[GGA-PBEsol] polar orthorhombic (Pca21) ZrO2 with Ce on 6.25% of the cation sites, (111) film at -1% biaxial strain, one quasi-random Zr30Ce2O64 cell, single domain, axis 1 the long one and 3 along the polarization as counted from fluorite (remark: not checked against measurements): piezoelectric coefficient e33 = -1.82 C/m², piezoelectric coefficient e31 = -1.28 C/m², piezoelectric coefficient e32 = -1.81 C/m², piezoelectric coefficient e15 = -0.16 C/m², piezoelectric coefficient e24 = 0.80 C/m²
[GGA-PBEsol] wurtzite AlN doped with 41.7% Sc on the cation sites, (0001) film at -1% biaxial strain, one quasi-random Al28Sc20N48 cell, single domain (remark: not checked against measurements; functionals disagree widely): piezoelectric coefficient e33 = 2.64 C/m²
[r2SCAN meta-GGA] Hf₀.₅Zr₀.₅O₂ (polar orthorhombic, No. 29) doped with Sc and Nb on 12.5% and 12.5% of the cation sites respectively, stress-free, one quasi-random Hf12Zr12Sc4Nb4O64 cell, single domain, axis 1 the long one and 3 along the polarization as counted from fluorite (remark: not checked against measurements): piezoelectric coefficient e33 = -1.49 C/m², piezoelectric coefficient e31 = -2.59 C/m², piezoelectric coefficient e32 = -1.95 C/m², piezoelectric coefficient e15 = -0.46 C/m², piezoelectric coefficient e24 = 0.70 C/m²
[r²SCAN+rVV10] (Ca, Ti)-codoped w-GaN with Ca on 16.7% and Ti on 16.7% of cation sites, (0001) film at 0% biaxial strain, one quasi-random Ga32Ca8Ti8N48 cell, single domain (remark: not checked against measurements): piezoelectric coefficient e33 = 1.16 C/m², piezoelectric coefficient e31 = -0.47 C/m², piezoelectric coefficient e15 = -0.27 C/m², clamped-film piezoelectric coefficient e31,f = -1.00 C/m²
[GGA-PBEsol] polar orthorhombic (Pca21) Hf0.5Zr0.5O2 with Mo on 12.5% of the cation sites and compensating vacancies on 6.25% of the cation sites, stress-free, one quasi-random Zr14Hf12Mo4O64 cell, single domain, axis 1 the long one and 3 along the polarization as counted from fluorite (remark: not checked against measurements; functionals disagree widely): piezoelectric coefficient e33 = -0.95 C/m²
[HSE06 hybrid DFT] (Zn, Si)-codoped w-GaN with Zn on 4.17% and Si on 4.17% of cation sites, stress-free, one quasi-random Ga44Zn2Si2N48 cell, single domain (remark: not checked against measurements): piezoelectric coefficient e33 = 0.76 C/m², piezoelectric coefficient e31 = -0.42 C/m², piezoelectric coefficient e15 = -0.29 C/m², clamped-film piezoelectric coefficient e31,f = -0.60 C/m²
[GGA-PBEsol] wurtzite GaN with Sc on 16.7% of the cation sites, (0001) film at +1% biaxial strain, one quasi-random Ga40Sc8N48 cell, single domain (remark: not checked against measurements): piezoelectric coefficient e33 = 1.40 C/m², piezoelectric coefficient e31 = -0.41 C/m², piezoelectric coefficient e15 = -0.22 C/m², clamped-film piezoelectric coefficient e31,f = -0.95 C/m²
[r²SCAN+rVV10] polar orthorhombic (Pca21) ZrO2 with Be on 3.12% of the cation sites and compensating vacancies on 1.56% of the O sites, (001) film at 0% biaxial strain, one quasi-random Zr31BeO63 cell, single domain, axis 1 the long one and 3 along the polarization as counted from fluorite (remark: not checked against measurements): piezoelectric coefficient e33 = -2.40 C/m², piezoelectric coefficient e31 = -1.44 C/m², piezoelectric coefficient e32 = -2.29 C/m², piezoelectric coefficient e15 = 0.03 C/m², piezoelectric coefficient e24 = 0.76 C/m²
[HSE06 hybrid DFT] wurtzite Al₀.₆₇Sc₀.₃₃N doped with 8.33% Ga on the cation sites, stress-free, one quasi-random Al28Sc16Ga4N48 cell, single domain (remark: not checked against measurements): piezoelectric coefficient e33 = 2.44 C/m², piezoelectric coefficient e31 = -0.71 C/m², piezoelectric coefficient e15 = -0.24 C/m², clamped-film piezoelectric coefficient e31,f = -2.25 C/m²
[r2SCAN meta-GGA] wurtzite ZnO doped with 33.3% Mg on the cation sites, (0001) film at -3% biaxial strain, one quasi-random Zn32Mg16O48 cell, single domain (remark: not checked against measurements): piezoelectric coefficient e33 = 0.99 C/m², piezoelectric coefficient e31 = -0.77 C/m², piezoelectric coefficient e15 = -0.61 C/m², clamped-film piezoelectric coefficient e31,f = -1.20 C/m²
[GGA-PBEsol] HfO₂ in the polar orthorhombic Pca2_1 structure doped with Si at 6.25% of cation sites and containing uncompensated O vacancies at 1.56% of O sites, stress-free, one quasi-random Hf30Si2O63 cell, single domain, axis 1 the long one and 3 along the polarization as counted from fluorite (remark: not checked against measurements): piezoelectric coefficient e33 = -1.65 C/m², piezoelectric coefficient e31 = -1.79 C/m², piezoelectric coefficient e32 = -1.22 C/m², piezoelectric coefficient e15 = -0.40 C/m², piezoelectric coefficient e24 = 0.89 C/m²
[r²SCAN+rVV10] wurtzite AlN with B on 25% of the cation sites, stress-free, one quasi-random Al36B12N48 cell, single domain (remark: not checked against measurements): piezoelectric coefficient e33 = 1.05 C/m², piezoelectric coefficient e31 = -0.68 C/m², piezoelectric coefficient e15 = -0.14 C/m², clamped-film piezoelectric coefficient e31,f = -1.00 C/m²
[DFT-LDA] wurtzite Al₀.₆₇Sc₀.₃₃N with Si on 8.33% of the cation sites and C on 8.33% of the anion sites, stress-free, one quasi-random Al28Sc16Si4C4N44 cell, single domain (remark: not checked against measurements): piezoelectric coefficient e33 = 3.11 C/m², piezoelectric coefficient e31 = -0.86 C/m², piezoelectric coefficient e15 = -0.23 C/m², clamped-film piezoelectric coefficient e31,f = -3.06 C/m²
[GGA-PBEsol] (Zn, W)-codoped w-AlN with Zn on 12.5% and W on 4.17% of cation sites, stress-free, one quasi-random Al40Zn6W2N48 cell, single domain (remark: not checked against measurements): piezoelectric coefficient e33 = 1.66 C/m², piezoelectric coefficient e31 = -0.61 C/m², piezoelectric coefficient e15 = -0.31 C/m², clamped-film piezoelectric coefficient e31,f = -1.21 C/m²
[r2SCAN meta-GGA] Hf₀.₅Zr₀.₅O₂ (polar orthorhombic, No. 29) doped with Ga and Ta on 6.25% and 6.25% of the cation sites respectively, stress-free, one quasi-random Hf14Zr14Ga2Ta2O64 cell, single domain, axis 1 the long one and 3 along the polarization as counted from fluorite (remark: not checked against measurements): piezoelectric coefficient e33 = -1.61 C/m², piezoelectric coefficient e31 = -2.70 C/m², piezoelectric coefficient e32 = -1.86 C/m², piezoelectric coefficient e15 = -0.45 C/m², piezoelectric coefficient e24 = 0.78 C/m²
[GGA-PBEsol] lanthanum-doped ZrO₂ in the polar Pca2_1 phase, La on 6.25% of cation sites with compensating V_O on 1.56% of O sites, (001) film at -3% biaxial strain, one quasi-random Zr30La2O63 cell, single domain, axis 1 the long one and 3 along the polarization as counted from fluorite (remark: not checked against measurements; functionals disagree widely): piezoelectric coefficient e33 = -0.48 C/m²
[GGA-PBEsol] wurtzite ZnO with Na on 4.17% of the cation sites and Y on 4.17% of the cation sites, stress-free, one quasi-random Zn44Na2Y2O48 cell, single domain (remark: not checked against measurements): piezoelectric coefficient e33 = 1.46 C/m², piezoelectric coefficient e31 = -0.64 C/m², piezoelectric coefficient e15 = -0.48 C/m², clamped-film piezoelectric coefficient e31,f = -1.49 C/m²
[GGA-PBEsol] (Zn, Ti)-codoped w-AlN with Zn on 12.5% and Ti on 12.5% of cation sites, stress-free, one quasi-random Al36Zn6Ti6N48 cell, single domain (remark: not checked against measurements): piezoelectric coefficient e33 = 1.84 C/m², piezoelectric coefficient e31 = -0.64 C/m², piezoelectric coefficient e15 = -0.28 C/m², clamped-film piezoelectric coefficient e31,f = -1.43 C/m²
[DFT-LDA] wurtzite AlN with Sc on 8.33% of the cation sites, (0001) film at -1% biaxial strain, one quasi-random Al44Sc4N48 cell, single domain (remark: not checked against measurements): piezoelectric coefficient e33 = 1.66 C/m², piezoelectric coefficient e31 = -0.75 C/m², piezoelectric coefficient e15 = -0.41 C/m², clamped-film piezoelectric coefficient e31,f = -1.36 C/m²
[GGA-PBEsol] erbium-doped Hf₀.₅Zr₀.₅O₂ in the polar Pca2_1 phase, Er on 6.25% of cation sites with compensating V_O on 1.56% of O sites, stress-free, one quasi-random Hf15Zr15Er2O63 cell, single domain, axis 1 the long one and 3 along the polarization as counted from fluorite (remark: not checked against measurements): piezoelectric coefficient e33 = -1.31 C/m², piezoelectric coefficient e31 = -1.22 C/m², piezoelectric coefficient e32 = -1.47 C/m², piezoelectric coefficient e15 = -0.18 C/m², piezoelectric coefficient e24 = 0.70 C/m²
[r²SCAN+rVV10] wurtzite GaN doped with 8.33% La on the cation sites, (0001) film at +3% biaxial strain, one quasi-random Ga44La4N48 cell, single domain (remark: not checked against measurements): piezoelectric coefficient e33 = 1.29 C/m², piezoelectric coefficient e31 = -0.20 C/m², piezoelectric coefficient e15 = -0.19 C/m², clamped-film piezoelectric coefficient e31,f = -0.59 C/m²
[r2SCAN meta-GGA] (Li, Ta)-codoped w-AlN with Li on 4.17% and Ta on 4.17% of cation sites, stress-free, one quasi-random Al44Li2Ta2N48 cell, single domain (remark: not checked against measurements): piezoelectric coefficient e33 = 1.70 C/m², piezoelectric coefficient e31 = -0.59 C/m², piezoelectric coefficient e15 = -0.28 C/m², clamped-film piezoelectric coefficient e31,f = -1.14 C/m²
[DFT-LDA] neodymium-doped ZrO₂ in the polar Pca2_1 phase, Nd on 6.25% of cation sites with compensating V_O on 1.56% of O sites, (111) film at 0% biaxial strain, one quasi-random Zr30Nd2O63 cell, single domain, axis 1 the long one and 3 along the polarization as counted from fluorite (remark: not checked against measurements): piezoelectric coefficient e33 = -1.80 C/m², piezoelectric coefficient e31 = -0.94 C/m², piezoelectric coefficient e32 = -1.69 C/m², piezoelectric coefficient e15 = -0.13 C/m², piezoelectric coefficient e24 = 0.78 C/m²
[r2SCAN meta-GGA] HfO₂ (polar orthorhombic, No. 29) doped with Al and Nb on 6.25% and 6.25% of the cation sites respectively, stress-free, one quasi-random Hf28Al2Nb2O64 cell, single domain, axis 1 the long one and 3 along the polarization as counted from fluorite (remark: not checked against measurements): piezoelectric coefficient e33 = -1.57 C/m², piezoelectric coefficient e31 = -2.91 C/m², piezoelectric coefficient e32 = -1.77 C/m², piezoelectric coefficient e15 = -0.53 C/m², piezoelectric coefficient e24 = 0.68 C/m²
[HSE06 hybrid DFT] lutetium-doped ZrO₂ in the polar Pca2_1 phase, Lu on 12.5% of cation sites with compensating V_O on 3.12% of O sites, stress-free, one quasi-random Zr28Lu4O62 cell, single domain, axis 1 the long one and 3 along the polarization as counted from fluorite (remark: not checked against measurements; the polar phase is strongly distorted; functionals disagree widely): piezoelectric coefficient e33 = -0.24 C/m²
[GGA-PBEsol] wurtzite GaN with Mg on 12.5% of the cation sites and Si on 12.5% of the cation sites, stress-free, one quasi-random Ga36Mg6Si6N48 cell, single domain (remark: not checked against measurements): piezoelectric coefficient e33 = 0.86 C/m², piezoelectric coefficient e31 = -0.44 C/m², piezoelectric coefficient e15 = -0.30 C/m², clamped-film piezoelectric coefficient e31,f = -0.67 C/m²
[GGA-PBEsol] Y-substituted wurtzite AlN (8.33% of all cation sites) with neighboring c-plane cation layers filled one by one, stress-free, Al44Y4N48 cell, single domain (remark: not checked against measurements): piezoelectric coefficient e33 = 1.63 C/m², piezoelectric coefficient e31 = -0.60 C/m², piezoelectric coefficient e15 = -0.42 C/m², clamped-film piezoelectric coefficient e31,f = -1.21 C/m²
[HSE06 hybrid DFT] polar o-HfO₂ with 3.12% of the cations replaced by Si, stress-free, one quasi-random Hf31SiO64 cell, single domain, axis 1 the long one and 3 along the polarization as counted from fluorite (remark: not checked against measurements): piezoelectric coefficient e33 = -1.52 C/m², piezoelectric coefficient e31 = -2.34 C/m², piezoelectric coefficient e32 = -1.45 C/m², piezoelectric coefficient e15 = -0.54 C/m², piezoelectric coefficient e24 = 0.69 C/m²
[r2SCAN meta-GGA] wurtzite Al₀.₆₇Sc₀.₃₃N doped with 8.33% B on the cation sites, (0001) film at -1% biaxial strain, one quasi-random Al28Sc16B4N48 cell, single domain (remark: not checked against measurements): piezoelectric coefficient e33 = 1.78 C/m², piezoelectric coefficient e31 = -0.74 C/m², piezoelectric coefficient e15 = -0.31 C/m², clamped-film piezoelectric coefficient e31,f = -1.77 C/m²
[r2SCAN meta-GGA] polar orthorhombic (Pca21) HfO2 with Al on 3.12% of the cation sites and Nb on 3.12% of the cation sites, stress-free, one quasi-random Hf30AlNbO64 cell, single domain, axis 1 the long one and 3 along the polarization as counted from fluorite (remark: not checked against measurements): piezoelectric coefficient e33 = -1.41 C/m², piezoelectric coefficient e31 = -2.37 C/m², piezoelectric coefficient e32 = -1.63 C/m², piezoelectric coefficient e15 = -0.41 C/m², piezoelectric coefficient e24 = 0.67 C/m²
[HSE06 hybrid DFT] Al₀.₆₇Sc₀.₃₃N in the wurtzite structure with 2.08% of its cations and 2.08% of its nitrogen atoms removed to form compensating vacancies, stress-free, one quasi-random Al31Sc16N47 cell, single domain: piezoelectric coefficient e33 = 2.63 C/m², piezoelectric coefficient e31 = -0.64 C/m², piezoelectric coefficient e15 = -0.20 C/m², clamped-film piezoelectric coefficient e31,f = -2.46 C/m²
[GGA-PBEsol] polar orthorhombic (Pca21) Hf0.5Zr0.5O2 with Sr on 6.25% of the cation sites and compensating vacancies on 3.12% of the O sites, (001) film at -2% biaxial strain, one quasi-random Hf15Zr15Sr2O62 cell, single domain, axis 1 the long one and 3 along the polarization as counted from fluorite (remark: not checked against measurements; functionals disagree widely): piezoelectric coefficient e33 = -0.93 C/m²